Calculated properties

r2SCAN+rVV10//rev-vdW-DF2 predicts that the reaction MoH(Cp)* → MoH* + (Cp)* on Mo(110) (remark: the same calculation in rev-vdW-DF2 missed its lab check) has an energy barrier for the surface reaction from the adsorbed initial state of 0.46 eV.
r2SCAN+rVV10//rev-vdW-DF2 predicts that the transfer of one hydrogen atom from adsorbed Mo(NH₂)Cl₅ to the Mo/N-terminated β-Mo₂N(001) surface to leave adsorbed Mo(NH)Cl₅ (remark: the same calculation in rev-vdW-DF2 missed its lab check; may include the slab's own magnetism) has an energy barrier for the surface reaction from the adsorbed initial state of 1.57 eV.
r2SCAN+rVV10//rev-vdW-DF2 predicts that the reaction RuCp2* → Ru(cyclo[CCHCHCHCH])(Cp)* + H* on Al-terminated RuAl(100) precovered with 5.0 C2H5 per nm² (1.61 nm² cell) (remark: the same calculation in rev-vdW-DF2 missed its lab check on clean surfaces' barriers) has an energy barrier for the surface reaction from the adsorbed initial state of 1.97 eV, an energy of the activated complex relative to the reactant in the gas phase of 1.43 eV and a transition-state destabilization relative to the clean surface, both energies referenced to the gas (positive = less stable) of 1.02 eV.
rev-vdW-DF2 predicts that the surface reaction CHC_ads → CH_ads + C_ads over Ru(0001) (remark: this method missed its lab check) has an energy barrier for the surface reaction from the adsorbed initial state of 1.04 eV.
optB88-vdW//rev-vdW-DF2 predicts that the reaction CH2NH2* → CH2* + NH2* on N-terminated ε-TaN(10-11) (remark: the same calculation in rev-vdW-DF2 missed its lab check) has an energy barrier for the surface reaction from the adsorbed initial state of 0.96 eV.
RPBE//rev-vdW-DF2 predicts that CHNH* dissociation into CH* and NH* on the Co/Si-terminated CoSi₂(110) surface has an energy barrier for the surface reaction from the adsorbed initial state of 1.14 eV.
RPBE//rev-vdW-DF2 predicts that SiH₂N(C(CH₃)(NCH₃))(CH₃)* → Me-amd* + SiH₂* on the Si-terminated NiSi₂(111) surface (Me-amd: N,N'-dimethylacetamidinate) has an energy barrier for the surface reaction from the adsorbed initial state of 0.68 eV.
rev-vdW-DF2 predicts that the reaction Zr(N(CH3)2)4* → Zr(CH3NCH2)(N(CH3)2)3* + H* on Si-terminated ZrSi2(021) (axes c < a < b) (remark: this method missed its lab check) has an energy barrier for the surface reaction from the adsorbed initial state of 0.91 eV and an energy of the activated complex relative to the reactant in the gas phase of -1.37 eV.